Computed values

Q: What does HISS give for Sc2CuGa3(11-20) surface (P3m1) (4.2-Å-thick slab)?
A: The computed bandgap energy is 0.0 eV.

Q: What does AM05 give for the (110) surface of Ti3Au5 (P4/mmm) (12.0 Å film) (remark: doubtful: it includes the strain energy of another functional's geometry)?
A: The specific surface energy is 1.7 J m-2.

Q: What does HSE06 give for B5P2AsSb2 (P1)?
A: The formation energy from the elements is 0.0 eV per atom.

Task: estimate the HSE12 result for BaCu2Al(10-10) surface (R-3m) (12.3-Å-thick slab).
Answer: work function φ 3.1 eV